Simulation summary

With transition-state theory on optB88-vdW//r2SCAN+rVV10, we obtain for the reaction RuO4 → RuO4* (between the inhibitors) at a full inhibitor layer of thiophene (bound by thiophene → C4H3S* + ½ H2; 4.7 per nm²) on bare Cu(111) surface (1.48 nm² supercell, gas pressure 10 Pa) (remark: not checked against measurements; from a constrained structure, not a true saddle; the adsorbed precursor is ionized, so this holds only at about one per cell; the inhibitors move aside, over an unknown barrier; the top may be a constrained point on the way into the layer; with estimated vibrations) an activation energy of the reaction from the adsorbed state, from the local Arrhenius slope at 250 °C of 0.49 eV and a base-10 logarithm of the unimolecular rate constant from the adsorbed state in s⁻¹ at 250 °C of 7.1.

With transition-state theory on optB88-vdW//r2SCAN+rVV10, we obtain for the reaction Mn(EtCp)2 → Mn(EtCp)* + EtCp* (Mn(EtCp)2 = bis(ethylcyclopentadienyl)manganese) on TiN(100) (clean surface) (1.16 nm² supercell, gas pressure 10 Pa) (remark: r2SCAN+rVV10 missed its lab check on sticking probabilities; a higher saddle may lie on the way; a lower path may exist; a structure isn't fully relaxed; crowded by its periodic images; the adsorbed molecule has a nearly broken bond; the gas's spin state is unsure) a log10 of the site-normalized forward reaction rate in s⁻¹ at 250 °C, treating the reaction as irreversible of 4.2.

Calculations on the reaction [C6H5O3P]H* + Ru(EtCp)2 → [C6H5O3P]Ru(EtCp)* + EtCpH (Ru(EtCp)2 = bis(ethylcyclopentadienyl)ruthenium) at a full inhibitor layer of phenylphosphonic acid (bound by PhPO3H2 → PC6H6O3* + ½ H2; 1.9 per nm²) on bare Ru(0001) surface (1.57 nm² periodic slab model) with r2SCAN+rVV10 (remark: not checked against measurements) yield a reaction energy from the separated reactants to the adsorbed products of -0.50 eV and a reaction energy including product desorption, relative to the separated reactants of 1.39 eV.

With transition-state theory on r2SCAN+rVV10, we obtain for H2O adsorbed on a full inhibitor layer of acetic acid (bound by AcOH + OH* → C2H3O2* + H2O; 6.7 per nm²) on amorphous HfO₂ with 6.7 OH/nm² (1.19 nm² periodic slab model) (remark: this method missed its lab check on layers' densities and losses; one patch of a glass that a learned potential made) an Arrhenius E_des for intact molecular desorption at 250 °C of 0.52 eV, a log10 of the desorption prefactor of the molecularly adsorbed species in s⁻¹ at 250 °C of 15.9, a log10 of the first-order rate constant for molecular desorption in s⁻¹ at 150 °C of 9.7, a log10 of the first-order rate constant for molecular desorption in s⁻¹ at 250 °C of 10.9, a log10 of the first-order rate constant for molecular desorption in s⁻¹ at 350 °C of 11.7 and a log10 of the first-order rate constant for molecular desorption in s⁻¹ at 450 °C of 12.2.

With transition-state theory on ωB97M-V//r2SCAN+rVV10, we obtain for the reaction O-H* + Hf(NMe2)4 → O-Hf(NMe2)3* + HNMe2 (Hf(NMe2)4 = tetrakis(dimethylamido)hafnium) at a full inhibitor layer of octylphosphonic acid (bound by OctPO3H2 + OH* → PC8H18O3* + H2O; 4.1 per nm²), less one molecule per cell, on amorphous SiO₂ with 4.1 OH/nm² (1.45 nm² supercell, gas pressure 10 Pa) (remark: not checked against measurements; an unconfirmed saddle; one patch of a glass that a learned potential made; the reference layer relaxed to a lower form; the slab has a lower form; with estimated vibrations) a base-10 logarithm of the unimolecular rate constant from the adsorbed state in s⁻¹ at 250 °C of 2.7.

Calculations on the reaction SiH3(NSi2H6) → SiH2(NSi2H6)* + H* at a full inhibitor layer of butanethiol (bound by BuSH → C4H9S* + ½ H2; 6.1 per nm²), less one molecule per cell, on bare W(110) surface (1.48 nm² supercell, gas pressure 10 Pa) with transition-state theory on optB88-vdW//r2SCAN+rVV10 (remark: not checked against measurements; from a constrained structure, not a true saddle; other bonds change too; the reference layer relaxed to a lower form; the top may be a constrained point on the way into the layer; with estimated vibrations) yield an activation energy of the reaction from the adsorbed state, from the local Arrhenius slope at 250 °C of 0.34 eV, a base-10 logarithm of the unimolecular rate constant from the adsorbed state in s⁻¹ at 250 °C of 8.8, a log10 k_r (reverse reaction, k_r in s⁻¹) at 250 °C of 1.8 and a log10 of the reaction probability at 250 °C of -2.8.

Calculations on bis(ethylcyclopentadienyl)ruthenium adsorbed on a full inhibitor layer of (dimethylamino)trimethylsilane (bound by SiMe3(NMe2) → SiMe3(NMe2)*; 0.9 per nm²) on amorphous Al₂O₃ slab terminated by 7.2 F per nm² (1.11 nm² periodic slab model) with r2SCAN+rVV10 (remark: not checked against measurements; crowded by its periodic images; one patch of a glass that a learned potential made; the slab has a lower form) yield an adsorption energy for molecular (undissociated) adsorption, negative if favorable of -1.04 eV.